Simulation summary

clean TiN(100), reaction MoCl5 → MoCl4* + Cl* at a full inhibitor layer of phenylphosphonic acid (bound by PhPO3H2 → PC6H6O3* + ½ H2; 4.5 per nm²), surface cell area 1.78 nm² | r²SCAN+rVV10 (remark: not checked against measurements; the top may be a constrained point on the way into the layer) | transition-state energy (relative to the separated reactants): -0.50 eV | shift of the transition-state energy by the inhibitor (inhibited less uninhibited surface, each at its best site): 5.13 eV
amorphous HfO2 surface with 6.7 F atoms per nm², reaction [C4H9S]* + MoCl5 → Cl* + [C4H9S]MoCl4 at a full inhibitor layer of butanethiol (bound by BuSH + F* → C4H9S* + HF; 4.2 per nm²), less one molecule per cell,, surface cell area 1.19 nm² | rev-vdW-DF2//r²SCAN+rVV10 (remark: not checked against measurements; from a constrained structure, not a true saddle; one patch of a glass that a learned potential made; the slab has a lower form; the top may be a constrained point on the way into the layer) | transition-state energy (relative to the separated reactants): -0.43 eV
dehydrated surface of amorphous SiO2 bearing strained, exposed Si centers and 1.4 free OH groups per square nanometer, reaction C6H6N* + H2 → aniline + H* at a full inhibitor layer of aniline (bound by aniline → C6H6N* + H*; 1.4 per nm²), 1.45 nm² supercell, gas pressure 10 Pa | transition-state theory on rev-vdW-DF2//r²SCAN+rVV10 (remark: r2SCAN+rVV10 missed its lab check on layers' densities and losses; a higher saddle may lie on the way; a lower path may exist; one patch of a glass that a learned potential made; the slab has a lower form) | log10 of the net rate per site in s⁻¹, ignoring competing reactions (150 °C): -24.4 | log10 of the net rate per site in s⁻¹, ignoring competing reactions (250 °C): -19.2 | log10 of the net rate per site in s⁻¹, ignoring competing reactions (350 °C): -15.7 | log10 of the net rate per site in s⁻¹, ignoring competing reactions (450 °C): -13.2
clean (0001) facet of Ru, reaction C8H20NSi* + H2O → SiMe2(nBu)(NMe2) + OH* at a full inhibitor layer of butyl(dimethylamino)dimethylsilane (bound by SiMe2(nBu)(NMe2) → SiC8H20N* + ½ H2; 1.9 per nm²), 1.57 nm² supercell, gas pressure 10 Pa | transition-state theory on optB88-vdW//r²SCAN+rVV10 (remark: r2SCAN+rVV10 missed its lab check on layers' densities and losses; the loss may only thin the layer) | log10 of the net rate per site in s⁻¹, ignoring competing reactions (150 °C): -4.2 | log10 of the net rate per site in s⁻¹, ignoring competing reactions (250 °C): -3.1 | log10 of the net rate per site in s⁻¹, ignoring competing reactions (350 °C): -2.3 | log10 of the net rate per site in s⁻¹, ignoring competing reactions (450 °C): -1.7
clean (110) facet of W, reaction C4H9S* + NH3 → BuSH + NH2* at a full inhibitor layer of butanethiol (bound by BuSH → C4H9S* + ½ H2; 6.1 per nm²), surface cell area 1.48 nm² | optB88-vdW//r²SCAN+rVV10 (remark: r2SCAN+rVV10 missed its lab check on layers' densities and losses; includes a rearrangement of the surface) | activation barrier (from the adsorbed state): 1.37 eV
clean (111) facet of Cu, tricarbonyl(trimethylenemethane)ruthenium adsorbed on a full inhibitor layer of 2,2,6,6-tetramethyl-3,5-heptanedione (enol) (bound by Hthd → C11H19O2* + ½ H2; 1.3 per nm²), less one molecule per cell,, 1.48 nm² supercell, gas pressure 10 Pa | transition-state theory on rev-vdW-DF2//r²SCAN+rVV10 (remark: not checked against measurements; the inhibitors move aside, over an unknown barrier; with estimated vibrations) | log10 of the equilibrium fractional coverage by the intact molecule, ignoring reactions (250 °C): -7.3
amorphous Si3N4 with surface densities of 4.3 NH2 and 4.3 NH per nm², reaction [C9H21NO3Si]H* + HfCl4 → [C9H21NO3Si]HfCl3* + HCl at a full inhibitor layer of (3-aminopropyl)triethoxysilane (bound by APTES → SiC9H22NO3* + H*; 1.7 per nm²), less one molecule per cell,, 1.16 nm² supercell, gas pressure 10 Pa | transition-state theory on r²SCAN+rVV10 (remark: not checked against measurements; its edge-sharing tetrahedra may be unusually reactive; no saddle was found; one patch of a glass that a learned potential made; the products lie above the transition state; the slab has a lower form; with estimated vibrations) | log10 of the net rate per site in s⁻¹, ignoring competing reactions (150 °C): -8.7 | log10 of the net rate per site in s⁻¹, ignoring competing reactions (250 °C): -3.9 | log10 of the net rate per site in s⁻¹, ignoring competing reactions (350 °C): -0.6